Within HSE06, Si3As16 (#122) is found to have a computed minimum direct energy gap of 2.60 eV.